Crystal & Space group & Case & Method & Remark & Result \\
\hline
(2$\bar{1}$0) Ga$_{3}$Si$_{6}$P$_{3}$N$_{16}$ surface & P1 & - & DFT-r2SCAN & may be polar & surface energy 2.4 J/m2 \\
GdLu3O6 & R3 & - & DFT-HSE06 & - & calculated band gap 5.8 eV \\
Al$_{4}$Si$_{3}$O$_{12}$ & I$\bar{4}$3d & - & DFT-HSE06 & - & volume 22 Å³/atom \\
ScSe & P63/mmc & - & DFT-r2SCAN & - & energy of formation -1.8 eV/atom \\
Ti$_{4}$P$_{3}$S & P$\bar{6}$m2 & - & DFT-PBEsol & - & bulk modulus 145 GPa \\
ScV2MoC3H & R3m & (0001) surface & DFT-r2SCAN & - & surface energy 1.9 J/m2 \\
TlCu3O2 & P-3m1 & - & r²SCAN+U & - & density 7.23 g/cm³; energy above competing phases 57 meV/atom \\
Ag$_{2}$BeGeSe$_{4}$ & I$\bar{4}$ & - & DFT-r2SCAN & - & net moment 0.0 μB/atom \\